Calculated properties

* BaTeSe2 in P4mm, under biaxial strain of -2% in the (001) plane: r2SCAN energy relative to the unstrained cell 11.77 meV/atom, mean in-plane stress, positive in tension -3.069 GPa
* NbVNi2 in Imma: PET-OMat-S (machine-learned potential) bulk modulus 183 GPa
* AgCu7 in P4/mmm: SevenNet-l3i5 (machine-learned potential) elastic constant C44 62.66 GPa, Poisson's ratio (Hill average) 0.374, longitudinal speed of sound in a polycrystal 4.532 km/s, transverse speed of sound in a polycrystal 2.034 km/s, elastic Debye temperature 293.2 K
* In2Al5As6Sb in R3m: HISS calculated band gap 0.6 eV
* AgCu2AsS4 in Pmn21: PBEsol shear modulus (Hill average) 27.47 GPa, Young's modulus (Hill average) 73.75 GPa, highest zone-centre vibration of the computed cell 358.1 cm⁻¹, Poisson's ratio (Hill average) 0.343, longitudinal speed of sound in a polycrystal 4.886 km/s, transverse speed of sound in a polycrystal 2.391 km/s
* In2AlNAs2 in P3m1, on the lattice of In2AlNSb2: BLYP density of states within about 0.2 eV of the Fermi level 0.145 states/eV per atom
* FrLuS2 in P63/mmc, on the lattice of FrLuSe2: DD-r²SCANH calculated band gap 3.7 eV
* Sc2InYN4 in R-3m: LDA energy of formation -1.6 eV/atom
* HfRh4Zn2Ga in P4/mmm: r2SCAN phonon-limited resistivity at 300 K 8 μΩ cm
* CsLi2RhCl6 in R-3: PBEsol elastic constant C33 28.53 GPa, elastic constant C44 4.88 GPa, Poisson's ratio (Hill average) 0.286, longitudinal speed of sound in a polycrystal 3.129 km/s, transverse speed of sound in a polycrystal 1.712 km/s, elastic Debye temperature 190.6 K
* ordered Cs1.5Na0.5Mo0.5W0.5O4 in P3m1: PBEsol volume 20 Å³/atom
* Ag3GeS4 in I-42m: HSE06 calculated band gap 0.0 eV
* Sc2Hf2O7 in Fd-3m: SevenNet-l3i5 (machine-learned potential) energy of formation -3.3 eV/atom
* ordered Ba0.25Sr0.5Ca0.25Te in P2/m: PET-MAD-S 1.6+D3(BJ) (machine-learned potential) volume 37 Å³/atom
* Ir2Rh2Cu in Cm, under an applied pressure of 20 GPa: PET-OMAD-S (machine-learned potential) volume 13 Å³/atom
* Ga3AlAs2Sb2 in R3m, +2% uniaxial strain along [1-100]: MACE-MPA-0 (machine-learned potential) lowest optical phonon at the zone centre (negative if imaginary) 40.44 cm⁻¹
* Ni2In in Fd-3m: PBEsol (remark: without LO-TO splitting) top optical phonon 335 cm-1
* FeMoAl in P-3m1: MACE-MPA-0 (machine-learned potential) (remark: not the ground state) volume 13 Å³/atom
* SrRu2Ga3 in P6/mmm: r2SCAN energy of formation -0.3 eV/atom
* NbSi4C5 in P3m1: PET-OMat-S (machine-learned potential) elastic constant C44 59.87 GPa, Poisson's ratio (Hill average) 0.271, longitudinal speed of sound in a polycrystal 9.322 km/s, transverse speed of sound in a polycrystal 5.225 km/s, elastic Debye temperature 772.3 K
* PtNiGe in P4/nmm: PBEsol lowest optical phonon at the zone centre (negative if imaginary) 73.19 cm⁻¹, resistivity from phonons at 300 K (in the basal plane) 10.68 μΩ cm, resistivity from phonons at 300 K (along c) 14.52 μΩ cm, electron-phonon coupling constant λ 0.112, electrons' mean free path at 300 K 25.72 nm
* Ti3Sn in Pmmn: PBEsol density of states within about 0.2 eV of the Fermi level 1.080 states/eV per atom
* ordered Hg0.4Zn0.6S in R3m: r2SCAN (remark: without LO-TO splitting) top optical phonon 337 cm-1
* CsMg4P2As in P4/mmm: PET-MAD-S 1.6 (machine-learned potential) bulk modulus 31 GPa
* Mg5CdS2Se4 in P1: PBEsol mean electron mass 0.19 m_e
* Ti2Nb2VN5 in P3m1: r2SCAN volume 10 Å³/atom
* ordered MnIn0.5Al0.5 in P4/mmm: HSE06 calculated band gap 0.0 eV
* Sc3TaO7 in C222_1: SCAN+rVV10 calculated band gap 3.9 eV
* ordered In0.25Al0.25Ga0.5Te0.25Se0.75 in Cm, under biaxial strain of +1.6% in the (100) plane: LDA (remark: doubtful: the k-points may have missed a band edge, or a crossing of bands) calculated band gap 0.4 eV
* InGeCrF6 in P3, uniaxial strain ∥ [11-20]: +1.5%, transverse dimensions constant: PBEsol+DMFT largest lasting moment of a d shell in the paramagnet 2.961 μB, largest instantaneous moment of a d shell 3.043 μB
* CsNa4CuO2Se in P4/mmm: PBEsol (remark: without LO-TO splitting) top optical phonon 652 cm-1
* Sr2Ag3In in Cm: HSEsol+SOC calculated band gap 0.0 eV